DFT results

optB86b-vdW predicts that the (110) surface of AgCuSn (F-43m) (8.6 Å film) (remark: doubtful: it includes the strain energy of another functional's geometry) has a specific surface energy of 0.96 J/m².
PBEsol gives the (110) AlNaSe2 surface (I-42d, tetragonal) (9.4 Å film) (remark: doubtful: this method may have relaxed the cell to another structure than the given one) a specific surface energy of 0.42 J/m².
PBEsol gives the (001) Rh5Sc6Ge surface (Immm, orthorhombic) (13.7 Å film) a specific surface energy of 1.67 J/m².
HSE06 predicts that the (10-10) In6MgCa2 surface (P-3m1, trigonal) (11.1 Å film) (remark: doubtful: it includes the strain energy of another functional's geometry) has a specific surface energy of 0.53 J/m².
HISS predicts that a (010)-oriented surface of strontium zirconium selenide (SrZrSe3) (Pnma, orthorhombic) (7.9 Å film) (remark: doubtful: it includes the strain energy of another functional's geometry) has a specific surface energy of 0.58 J/m².
r2SCAN+SOC predicts that the (110) AlRhRuNb surface (P4mm, tetragonal) (8.5 Å film) (remark: doubtful: it includes the strain energy of another functional's geometry) has a specific surface energy of 2.19 J/m².
r2SCAN gives the (100) HfGeSe surface (P4/nmm, tetragonal) (3.7 Å film) a specific surface energy of 0.82 J/m².
N12 gives the (100) BiIn2Au2 surface (Cmc21, orthorhombic) (8.6 Å film) (remark: doubtful: it includes the strain energy of another functional's geometry) a specific surface energy of 0.58 J/m².
LDA gives the (100) ZnNa2SiSe4 surface (I-4, tetragonal) (16.6 Å film) (remark: doubtful: it includes the strain energy of another functional's geometry) a specific surface energy of 0.39 J/m².
rev-vdW-DF2 gives the (100) ZnPtSr surface (P4/nmm, tetragonal) (8.7 Å film) (remark: doubtful: it includes the strain energy of another functional's geometry) a specific surface energy of 0.95 J/m².
SevenNet-0 (machine-learned potential) gives the (110) Mo3Nb2Ta surface (P4/mmm, tetragonal) (6.8 Å film) a specific surface energy of 2.67 J/m².
HSE06 predicts that the (11-20) surface of K4BeP2 (R-3m) (8.3 Å film) has a specific surface energy of 0.35 J/m².